DFT results

Formula & Symmetry & System & Theory & Remark & Result \\
\hline
HfTaSe$_2$Te$_2$ & Cm & Cr dopant on a Ta site (Cr$_{\mathrm{Ta}}$), 16.7% Cr doping & PBEsol+DMFT & - & largest lasting moment of a d shell in the paramagnet 3.284 μB; largest instantaneous moment of a d shell 3.516 μB \\
AgAuCl$_4$ & - & two-dimensional structure & r2SCAN+SOC & - & electron affinity 5.85 eV \\
In$_2$AlSb$_3$ & Pmmn & (100) face, 10.0 Å slab & r²SCAN & - & density of states within about 0.2 eV of the Fermi level 0.325 states/eV per atom \\
(100)-oriented Pd₂TbGe₂ surface & I4/mmm & 8.4 Å thick film & GGA-PBEsol & - & work function 4.22 eV \\
Ti$_2$Al$_2$Hf$_2$C$_5$ & R-3m & neutral Hf-on-Al antisite defect (Hf$_{\mathrm{Al}}$), 33-site supercell, all Δμ = 0 relative to the elemental phases & SevenNet-0 (machine-learned potential) & - & defect formation energy -0.08 eV \\
SrCuGaSi$_2$ & I-4m2 & (100) face, 6.4 Å slab & HSE & - & density of states within about 0.2 eV of the Fermi level 0.237 states/eV per atom \\
ordered Sn$_{0.5}$Ge$_{0.1}$Si$_{0.4}$ & Cm & As dopant on a Si site (As$_{\mathrm{Si}}$) (next to 4 Sn), substitution level 1/12 & HSE & - & calculated widest gap near the Fermi level 0.543 eV; calculated gap between filled and empty levels 0.000 eV \\
MoCr$_4$ & I4/m & (100) face, 16.1 Å slab & MS0 & doubtful: it includes the strain energy of another functional's geometry & surface energy 3.46 J/m2 \\